Simulation summary

## ordered Ge<sub>0.25</sub>Si<sub>0.75</sub> (P-4m2), under uniaxial strain of +2.4% in the [100] direction
PBEsol on HSE06 bands+SOC results
remark: doubtful
one-third of the trace of the electron mobility tensor at 300 K: 633.5 cm² V⁻¹ s⁻¹
longitudinal electron mobility (parallel to stress, 300 K): 1258 cm² V⁻¹ s⁻¹
average electron mobility perpendicular to the stress at 300 K: 321.2 cm² V⁻¹ s⁻¹
hole mobility at 300 K averaged over x, y and z: 2528 cm² V⁻¹ s⁻¹
300 K mobility of holes in the loading direction: 1607 cm² V⁻¹ s⁻¹
mean hole mobility transverse to the applied stress at 300 K: 2989 cm² V⁻¹ s⁻¹

## ordered Cd<sub>0.2</sub>Hg<sub>0.8</sub>Te (Imm2)
PBEsol results
isotropic shear modulus μ (Hill approximation): 14.09 GPa
polycrystalline Young's modulus (Hill): 37.99 GPa
ν<sub>H</sub>: 0.349
longitudinal acoustic velocity (polycrystalline average): 2.845 km/s
transverse sound velocity v<sub>t</sub> of the polycrystalline aggregate: 1.372 km/s
Debye temperature Θ<sub>D</sub> from the average sound velocity: 141.1 K
measured: Cd0.2Hg0.8Te (alloy, F-43m): Young's modulus = 48.1 GPa (single crystal, (111) face, Bridgman-grown)

## HgZn5S4Te2 (Cm)
PBEsol+D3 results
remark: doubtful: it includes the strain energy of another functional's geometry
ΔH<sub>f</sub>: -0.45 eV per atom

## SrCaI<sub>2</sub>Br<sub>2</sub> (P-1)
SevenNet-0 (machine-learned potential) results
bulk modulus B<sub>0</sub>: 21 GPa

## Zn<sub>3</sub>TeS<sub>2</sub> (I2<sub>1</sub>2<sub>1</sub>2<sub>1</sub>)
PBEsol results
transverse sound velocity v<sub>t</sub> of the polycrystalline aggregate: 2.494 km/s
Debye temperature Θ<sub>D</sub> from the average sound velocity: 307.1 K

## LiMgHgP (F-43m)
SCAN+rVV10 results
hole effective mass m<sub>h</sub>* harmonically averaged over directions: 0.089 m_e

## MgCdSTe (Pmm2), biaxial ε<sub>∥</sub> = -4.5%, (001) plane
MVS results
calculated band-gap energy: 1.81 eV

## L12 Au<sub>3</sub>Ni
PBEsol results
ρ(300 K): 4.3 uOhm cm